| Formula | Symmetry | System | Theory | Median free path (heat carriers) [nm] | Median speed (heat carriers) [km/s] | Median lifetime (heat carriers) [ps] |
|---|---|---|---|---|---|---|
| RhAsSe | P2_13 | T = 300 K | r2SCAN meta-GGA | 68 | 2.8 | 25 |